Simulation summary

Compound	Space group	Theory	Volume per atom [Å^3/atom]
Ca2IrPtN2	Pmmm	mBEEF	16.9